First-principles data

| Formula | Case | Functional | Remark | Binding energy offset of the ruthenium 3d5/2 photoemission peak from the substrate's own peak [eV] | Initial-state part of BE(Ru 3d5/2) − BE(substrate Ru 3d5/2) [eV] | Ru 3d5/2 final-state shift vs. the substrate line [eV] |
|---|---|---|---|---|---|---|
| bare RuAl(110) | surface Ru atom (bonded to 6 Al and 4 Ru, and to 2 C of the adsorbate; 0.1 Å above the adsorbate-free surface's top heavy atom; one of 2 alike) beside intact adsorbed benzotriazole, coverage 1.00 per nm² | r2SCAN ΔSCF on r2SCAN+rVV10 geometries | its lab check passed, but had no case like this | 0.27 | 0.22 | 0.05 |